hybrid DFT (HSE06) run on AgZn2AlS4 (I-42m) finished: κ_L along the highest-κ_L direction (BTE, HSE06, 300 K) = 5.61 W/mK
hybrid DFT (HSE06) run on ordered Al2CSe0.5S0.5 (I-4, tetragonal) finished: net magnetic moment μ = 0.00 μB/atom
DFT (r2SCAN) run on Gd4Ga2O9 (P21/c) finished: modulus of rigidity (G) = 61 GPa, Young's modulus = 155 GPa
an optimally tuned hybrid with spin-orbit coupling run on Cu3PSe3S (Cm) finished: calculated band gap = 1.10 eV
PBE0 run on ZnCN2 (I-42d, tetragonal) finished: calculated min. direct gap = 6.00 eV, calculated density = 3.26 g/cm3, decomposition energy ΔE_d (compound minus competing phases) = -88 meV/atom
Boltzmann equation in r2SCAN run on hexagonal antiperovskite Ba3BiN finished: proportion of κ_L due to wave-like phonon tunnelling at 300 K (Boltzmann equation, r2SCAN) = 9.49 %, ratio of κ_L in the most conductive direction to that in the least conductive at 300 K (Boltzmann transport, r²SCAN) = 3.32, minimum over directions of the lattice thermal conductivity κ_l at 300 K from r2SCAN Boltzmann transport = 0.72 W/mK, mean phonon Γ/ω at 300 K (r2SCAN BTE) = 4.99 %, average κ_L at 300 K (BTE, r2SCAN) = 1.28 W/mK
perturbation theory (r2SCAN) run on KAgSe (P4/nmm) finished: ε_∞ (AMSET input) = 5.5
r2SCAN+rVV10 run on (110)-oriented As16S17 surface (P1, triclinic) finished: specific surface energy = 0.15 J/m^2
r2SCAN+rVV10 run on La3B2N4 (Immm, orthorhombic) finished: formation enthalpy = -1.57 eV per atom
r2SCANh run on Zn3BeS4 (I-42m, tetragonal) (remark: without LO-TO splitting) finished: highest Γ-point phonon frequency = 517 cm-1
Boltzmann equation in r2SCAN run on ZnGeO3 ilmenite finished: proportion of κ_L due to wave-like phonon tunnelling at 300 K (Boltzmann equation, r2SCAN) = 3.87 %, ratio of κ_L in the most conductive direction to that in the least conductive at 300 K (Boltzmann transport, r²SCAN) = 1.49, minimum over directions of the lattice thermal conductivity κ_l at 300 K from r2SCAN Boltzmann transport = 7.15 W/mK, mean phonon Γ/ω at 300 K (r2SCAN BTE) = 1.80 %, orientationally averaged κ_lat at 300 K from r2SCAN = 9.49 W/mK
DFT (r2SCAN) run on MnCoGe (P63mc, hexagonal) finished: formation enthalpy = -0.18 eV per atom
hybrid DFT (HSE06) run on Sr3Mo2O9 (C2/c, monoclinic) (remark: without LO-TO splitting) finished: highest Γ-point phonon frequency = 898 cm-1
r2SCAN's bands fitted to HSE06's (with spin-orbit coupling) run on brownmillerite Sr2In2O5 (Ima2) finished: HSE06+SOC band gap of the bands used = 2.31 eV
hybrid DFT (HSE06) run on ordered Mg0.5Zn0.5O (Pmc21, orthorhombic) finished: volume per atom = 11.9 Å^3/atom
DFT (r2SCAN) run on Ge3Te4 (Fd-3m, cubic) finished: calculated band gap = 0.00 eV